Simulation summary

## interstitial O near the SiO2/4H-SiC interfaces on both polar faces, 0.3 Å into the 4H-SiC from interface 1, the Si face, (0001), of 4H-SiC against SiO2, bonded to 1 C + 1 Si at charge 0, bonded to 2 Si at charge -2
TASK results
remark: one site in one model; a metastable level in HSE06; its rebonding leaves an atom further out short of a bond; the defect moves or rebonds away from this site; its depth differs with its charge; the same calculation in HSE06 missed its lab check
Fermi level above the 4H-SiC VBM at which charge states -1 and -2 have equal formation energy: 0.98 eV